Calculated properties

## Er3O3SeCl (space group R-3m)
vdW-DF-cx results
exfoliation energy: 14.4 meV/Å²

## tetragonal ordered Na0.5Li0.5GdMgSiO4F2 (space group #142)
r2SCAN results
remark: the magnetic order is undecided
energy change from FM to the most stable non-FM ordering: 0.0 meV per magnetic atom

## rhombohedral SiO2 (space group #167), Cu interstitial defect
the study of a defect (r²SCAN, against HSE06's band edges) results
defect formation energy for a midgap Fermi level, minimized over the allowed atomic chemical potentials: 2.19 eV
formation energy of interstitial Cu at mid-gap, referenced to elemental Cu: 2.19 eV

## orthorhombic Al3O4F (space group #63)
PBE0 results
calculated energy band gap: 7.60 eV

## trigonal K3V5O14 (space group #157)
r2SCAN results
magnetic moment: 0.00 μB per atom

## rhombohedral CaBi2S4 (space group #166)
r2SCAN results
ε_elec from r2SCAN: 8.44

## tetragonal MnIrPd (space group #129)
r2SCAN results
volume per atom: 14.3 Å^3/atom

## orthorhombic UNi2Zn3 (space group #44)
r2SCAN results
volume per atom: 15.0 Å^3/atom

## trigonal Zr30In4BCBi18 (space group #157)
r2SCAN results
bulk modulus: 98 GPa

## orthorhombic ScHfZrAl (space group #47)
r2SCAN results
magnetic moment: 0.00 μB per atom

## monoclinic NaAgAu2Hf2O6 (space group #12)
r2SCAN results
density: 9.25 g/cc
ΔE vs. competing phases: 54 meV atom⁻¹
cohesive energy: 5.54 eV atom⁻¹

## Zr6Hg6C5 (space group P-3m1), (0001) surface
r2SCAN results
γ_surf: 0.30 J/m²

## trigonal Ag2HfS3 (space group #157)
HSE06 results
calculated energy band gap: 1.94 eV

## monoclinic CaV2O6 (space group #12)
r²SCAN+U results
volume per atom: 14.2 Å^3/atom

## orthorhombic Ca2ZrTe4 (space group #55)
r²SCAN+rVV10 results
magnetic moment: 0.00 μB per atom

## cubic BeWO4 (space group #223), neutral W monovacancy
r2SCAN results
total magnetic moment change ΔM upon vacancy formation: 2 μB

## tetragonal ordered TaGa2.5Al0.5(112) surface (space group #115)
r2SCAN results
remark: on (112), next to Ta
Ea(CH4* dissociation, r2SCAN): 0.73 eV
energy barrier for dissociating gaseous CH4 on the surface (r²SCAN): 0.58 eV
energy of the CH4 dissociation transition state with the r2SCAN functional: 0.58 eV

## monoclinic Sc4Zr2Cu8Be12Zn3 (space group #12)
r2SCAN results
average vacancy-set energy: 1.54 eV

## hexagonal Ni2AlSi(11-20) surface (space group #194), no spin
r2SCAN results
electron work function: 5.02 eV

## Hf2Zr5N8 (space group R-3m)
r2SCAN results
volume per atom: 12.1 Å^3/atom

## hexagonal Li3Ga2N3 (space group #186)
HSE06 results
formation energy from the elements: -0.51 eV atom⁻¹

## Fe5GeSi2 (space group Cmcm), (100) surface
r2SCAN results
γ_surf: 1.81 J/m²

## CrB-type YCo
r2SCAN results
bulk modulus: 70 GPa

## Pt2Mo-type VNi2 (space group Immm)
r2SCAN results
density: 8.40 g/cc
ΔE vs. competing phases: -11 meV atom⁻¹
cohesive energy: 4.86 eV atom⁻¹
N(EF): 0.82 per eV per atom